Simulation summary

wurtz-stannite Li2CdSnS4 / AMSET without the carriers' screening of phonons (r2SCAN's bands fitted to HSE06's, with spin-orbit coupling) / relative contribution of polar optical phonons to electron scattering in the pure crystal at 600 K: 95 % / AMSET peak σS² along the most favourable axis divided by σS² along the least favourable axis at equal n-type doping and 600 K: 1.6 / AMSET-calculated best-axis power factor (PF) at 600 K, maximized over electron concentration: 3.4 μW/(cm K²) / σ (AMSET, ne = 10¹⁹ cm⁻³, T = 600 K): 42 S/cm / μe (n = 10¹⁹ cm⁻³, 600 K, AMSET): 26 cm² V⁻¹ s⁻¹
ErBO3 (C2/c) / r2SCANh / density ρ: 7.14 g/cm3 / decomposition energy (negative if stable): -64 meV/atom
Ti10Ge3As3 (P-62m, No. 189) / DFT (r2SCAN) / bulk modulus: 138 GPa
Ca2GaIrO6 (P21/c) / DFT (r2SCAN) / magnetization M: 0.00 Bohr magnetons per atom